Calculations on the reaction Ca-O + H2O → Ca-OH + H-O of one molecule with one Ca-O bond in amorphous CaMgSi2O6 (at one 2.36 Å bond picked as typical, with the attacked Ca bonded to 6 O, and the leaving O to 1 Si, 1 Mg and 1 Ca at angles of 104° and 129° to the bond, with the molecule beside it, before it reacts) with r²SCAN+rVV10 (remark: a learned potential made the glass; other bonds change too) yield an atoms-in-molecules (AIM) charge on the Ca undergoing attack of 1.66 e, a net Bader charge on the departing O of -1.61 e, an AIM charge on the oxygen atom from the reactant molecule of -1.38 e and a Bader charge q(H) of the transferred atom of 0.64 e.